First-principles data

USi2 (space group I41/amd) was studied in DFT-r2SCAN, where its U 6d orbital occupancy per atom equals 2.9, its occupied U 6d band centre relative to EF equals -3.37 eV, its U 5f orbital occupancy per atom equals 3.0, its occupied U 5f band centre relative to EF equals -0.69 eV, its Si 3p orbital occupancy per atom equals 2.6 and its occupied Si 3p band centre relative to EF equals -4.09 eV.

BaGa4Se7 (barium gallium selenide) (space group Pc) was studied in r²SCAN+rVV10, where its Ba 5p orbital occupancy per atom equals 6.0, its occupied Ba 5p band centre relative to the VBM equals -12.92 eV, its Ga 4s orbital occupancy per atom equals 1.0, its occupied Ga 4s band centre relative to the VBM equals -6.92 eV, its Ga 4p orbital occupancy per atom equals 1.8 and its Se 4p orbital occupancy per atom equals 4.6.

Within DFT-r2SCAN, intermetallic Mn2ZnAl (space group P4/mmm) is found to have a Mn 3d orbital occupancy per atom of 5.8, an occupied Mn 3d band centre relative to EF of -2.83 eV, a Zn 3d orbital occupancy per atom of 9.9, an occupied Zn 3d band centre relative to EF of -7.64 eV, an Al 3p orbital occupancy per atom of 3.0 and an occupied Al 3p band centre relative to EF of -3.52 eV.

ZrNb3In2C2 (zirconium niobium indium carbide) (space group P3m1) was studied in DFT-r2SCAN, where its Zr 4d orbital occupancy per atom equals 3.0, its occupied Zr 4d band centre relative to EF equals -2.80 eV, its Nb 4d orbital occupancy per atom equals 4.1, its occupied Nb 4d band centre relative to EF equals -3.04 eV, its In 5s orbital occupancy per atom equals 1.1 and its occupied In 5s band centre relative to EF equals -5.83 eV.

Within DFT-r2SCAN, Lu2CH2 (space group P-3m1) is found to have a Lu 5d orbital occupancy per atom of 1.9, a Lu 4f orbital occupancy per atom of 14, an occupied Lu 4f band centre relative to EF of -3.90 eV, a C 2p orbital occupancy per atom of 3.4, an occupied C 2p band centre relative to EF of -1.43 eV and a H 1s orbital occupancy per atom of 1.2.

Within r²SCAN+rVV10, Al2SiTe (space group I-42d) is found to have an Al 3p orbital occupancy per atom of 1.8, a Si 3p orbital occupancy per atom of 3.3, an occupied Si 3p band centre relative to the VBM of -2.01 eV, a Te 5s orbital occupancy per atom of 1.6, an occupied Te 5s band centre relative to the VBM of -11.83 eV and a Te 5p orbital occupancy per atom of 4.3.

Within DFT-r2SCAN, Gd2ZnO4 (gadolinium zinc oxide) (space group C2/m) is found to have a Gd 5d orbital occupancy per atom of 1.2, an occupied Gd 5d band centre relative to the VBM of -2.42 eV, a Gd 4f orbital occupancy per atom of 7.1, an occupied Gd 4f band centre relative to the VBM of -2.07 eV, a Zn 3d orbital occupancy per atom of 9.9 and an occupied Zn 3d band centre relative to the VBM of -5.09 eV.

V2MoB2 (vanadium molybdenum boride) (space group P4/mbm) was studied in DFT-r2SCAN, where its V 3d orbital occupancy per atom equals 3.8, its occupied V 3d band centre relative to EF equals -2.60 eV, its Mo 4d orbital occupancy per atom equals 5.2, its occupied Mo 4d band centre relative to EF equals -3.05 eV, its B 2p orbital occupancy per atom equals 2.6 and its occupied B 2p band centre relative to EF equals -4.05 eV.

CoNi5Rh4 (space group C2/m) was studied in DFT-r2SCAN, where its Co 3d orbital occupancy per atom equals 7.6, its occupied Co 3d band centre relative to EF equals -3.05 eV, its Ni 3d orbital occupancy per atom equals 8.7, its occupied Ni 3d band centre relative to EF equals -2.25 eV, its Rh 4d orbital occupancy per atom equals 8.3 and its occupied Rh 4d band centre relative to EF equals -3.06 eV.

Within r²SCAN+U, mullite-type PrMn2O5 is found to have a Pr 5d orbital occupancy per atom of 1.2, an occupied Pr 5d band centre relative to the VBM of -3.22 eV, a Mn 3d orbital occupancy per atom of 4.8, an occupied Mn 3d band centre relative to the VBM of -3.58 eV, an O 2p orbital occupancy per atom of 5.0 and an occupied O 2p band centre relative to the VBM of -2.79 eV.

intermetallic Pd8Cu2Bi (space group C2/m) was studied in DFT-r2SCAN, where its Bi 6p orbital occupancy per atom equals 2.9 and its occupied Bi 6p band centre relative to EF equals -4.57 eV.

Within DFT-r2SCAN, Ba2SrUO6 (barium strontium uranium oxide) (space group P2_1/c) is found to have a Ba 5p orbital occupancy per atom of 5.9, an occupied Ba 5p band centre relative to the VBM of -10.69 eV, a U 6d orbital occupancy per atom of 1.8, an occupied U 6d band centre relative to the VBM of -2.64 eV, a U 5f orbital occupancy per atom of 2.5 and an occupied U 5f band centre relative to the VBM of -1.50 eV.

Within r²SCAN+rVV10, RbAg2CuTe2 (rubidium silver copper telluride) (space group C2/m) is found to have a Te 5s orbital occupancy per atom of 1.8, an occupied Te 5s band centre relative to the VBM of -11.64 eV, a Te 5p orbital occupancy per atom of 4.9 and an occupied Te 5p band centre relative to the VBM of -2.99 eV.

Within r²SCAN+rVV10, C7H11N3O2S (space group P-1) is found to have a N 2p orbital occupancy per atom of 2.9, an occupied N 2p band centre relative to the VBM of -5.37 eV, a S 3p orbital occupancy per atom of 4.3 and an occupied S 3p band centre relative to the VBM of -2.15 eV.

Within DFT-r2SCAN, Sc4Au3Ga (space group R-3m) is found to have a Sc 3d orbital occupancy per atom of 1.9, an occupied Sc 3d band centre relative to EF of -2.36 eV, an Au 5d orbital occupancy per atom of 9.6, an occupied Au 5d band centre relative to EF of -5.28 eV, a Ga 4s orbital occupancy per atom of 1.3 and an occupied Ga 4s band centre relative to EF of -6.55 eV.

Within DFT-r2SCAN, Cs2Na(NH2)3 (space group P4_2/m) is found to have a Cs 5p orbital occupancy per atom of 6.0, an occupied Cs 5p band centre relative to the VBM of -8.21 eV, a N 2p orbital occupancy per atom of 4.5, an occupied N 2p band centre relative to the VBM of -2.49 eV, a H 1s orbital occupancy per atom of 0.4 and an occupied H 1s band centre relative to the VBM of -5.68 eV.